PBE+U predicts that orthorhombic VCdO3 in Pnma has an E_f of -2.1 eV/atom.
DFT (LDA) gives orthorhombic WNbCSi in Pmm2 an E_f of -0.1 eV/atom.
optB86b-vdW gives tetragonal InScYN3 in I4mm (remark: doubtful: it includes the strain energy of another functional's geometry) an E_f of -1.3 eV/atom.
DFT-r2SCAN predicts that monoclinic Y4PO4I in C2/m has an E_f of -3.1 eV/atom.
PW91 predicts that trigonal InBN2 in P3m1 (remark: doubtful: it includes the strain energy of another functional's geometry) has an E_f of 0.2 eV/atom.
DFT-PBE gives monoclinic Ti2ScLuO7 in C2/c (remark: doubtful: it includes the strain energy of another functional's geometry) an E_f of -3.3 eV/atom.
SevenNet-l3i5 (machine-learned potential) predicts that WMo3 in Cmmm has an E_f of 0.0 eV/atom.
DFT-PBE predicts that cubic ZnTe in F-43m has an E_f of -0.5 eV/atom. Experiment gives it a formation enthalpy of -28.1 kcal/mol (298 K).
rev-vdW-DF2 gives trigonal GeBiSb3Se7 in P3m1 an E_f of -0.3 eV/atom.
PBEsol+D3(BJ)-ATM predicts that tetragonal In2PN in P-4m2 has an E_f of 0.0 eV/atom.
PBE+U gives trigonal Ni2MgGe2O8 in P-3c1 an E_f of -1.7 eV/atom.
AM05 predicts that cubic TiZrBa2O6 in Fm-3m (initial structure: R3m) has an E_f of -3.4 eV/atom.
DFT-PBEsol predicts that tetragonal AlInO3 in I4/mcm has an E_f of -2.2 eV/atom.
SCAN predicts that tetragonal CuNiIr2 in I4/mmm has an E_f of 0.2 eV/atom.
RPBE gives orthorhombic NiCo2Mn in Pmm2 (remark: doubtful: it includes the strain energy of another functional's geometry) an E_f of 0.1 eV/atom.
DFT-PBE predicts that orthorhombic VTi3O8 in Cmmm (Cmmm starting geometry, form 1) (remark: doubtful: it includes the strain energy of another functional's geometry) has an E_f of -2.8 eV/atom.